{"formula": "Rh6TaTi", "sg": "Fm-3m, #225", "xc": "AM05", "remark": "doubtful: it includes the strain energy of another functional's geometry", "energy of mixing ΔE_mix (reference states: TiRh3 and TaRh3, both in space group Pm-3m) [meV per atom]": -4.049}